Calculated properties

AM05 run on CHfMo2N2 (I4/mmm, tetragonal) finished: D(E) averaged from about 0.2 eV below to about 0.2 eV above E_F = 0.570 states/eV per atom
DFT-PBEsol run on Ag3Ca2Ga3 (Pm, monoclinic) finished: D(E) averaged from about 0.2 eV below to about 0.2 eV above E_F = 0.474 states/eV per atom
DFT-PBEsol run on CoFe6Pt (P4/mmm, tetragonal), biaxial ε_∥ = +0.5%, (001) plane finished: D(E) averaged from about 0.2 eV below to about 0.2 eV above E_F = 0.631 states/eV per atom, spin polarization P close to the Fermi level = -38.83 %, largest local spin magnetic moment μ_spin = 2.697 μ_B, E_strain = 0.308 meV per atom, ⟨σ_∥⟩ (tension positive) = 0.961 GPa
DFT-PBE run on C4HfTa3 (Pm-3m, cubic), at a pressure of 5 GPa finished: D(E) averaged from about 0.2 eV below to about 0.2 eV above E_F = 0.282 states/eV per atom
DFT (LDA) run on gamma-CuTi (P4/nmm, tetragonal), biaxial ε_∥ = +1.5%, (001) plane finished: D(E) averaged from about 0.2 eV below to about 0.2 eV above E_F = 0.616 states/eV per atom, mean Fermi velocity ⟨v_F⟩ = 3.808 10⁵ m/s, E_strain = 3.724 meV per atom, ⟨σ_∥⟩ (tension positive) = 2.979 GPa
DFT-PBEsol run on Al2Co3Pt3 (Fmmm, orthorhombic), in the Co3Au3Al2 lattice finished: D(E) averaged from about 0.2 eV below to about 0.2 eV above E_F = 1.167 states/eV per atom, spin polarization P close to the Fermi level = -76.52 %, largest local spin magnetic moment μ_spin = 1.611 μ_B
DFT-PBEsol run on Au2In3Ni2Sn3 (P3m1, trigonal), biaxial ε_∥ = +0.8%, (10-10) plane finished: D(E) averaged from about 0.2 eV below to about 0.2 eV above E_F = 0.336 states/eV per atom, E_strain = 1.079 meV per atom, ⟨σ_∥⟩ (tension positive) = 1.129 GPa
DFT-PBEsol run on Ni3PdGe4 (Pm), +4.5% shear strain between [001] and [010] finished: D(E) averaged from about 0.2 eV below to about 0.2 eV above E_F = 0.327 states/eV per atom, E_strain = 6.332 meV per atom, tangential stress = 3.184 GPa
DFT-PBE run on FePtNi (P3m1) finished: D(E) averaged from about 0.2 eV below to about 0.2 eV above E_F = 0.899 states/eV per atom, mean Fermi velocity ⟨v_F⟩ = 3.902 10⁵ m/s, spin polarization P close to the Fermi level = -59.43 %, largest local spin magnetic moment μ_spin = 2.847 μ_B, polarization-averaged intraband plasma energy = 6.408 eV, ħω_p,ab = 6.997 eV
DFT-PBE run on BiK2NbO6 (P4/mmm, tetragonal) (remark: doubtful) finished: D(E) averaged from about 0.2 eV below to about 0.2 eV above E_F = 0.158 states/eV per atom
optB88-vdW run on δ1-MoN finished: D(E) averaged from about 0.2 eV below to about 0.2 eV above E_F = 0.572 states/eV per atom, total energy with respect to the NiAs structure type = 83.71 meV per atom
DFT-PBE run on AlAu3LaSi (P2/m, monoclinic), -4.5% uniaxial strain parallel to [100] finished: D(E) averaged from about 0.2 eV below to about 0.2 eV above E_F = 0.375 states/eV per atom, E_strain = 15.15 meV per atom, σ (uniaxial, tension positive) = -5.603 GPa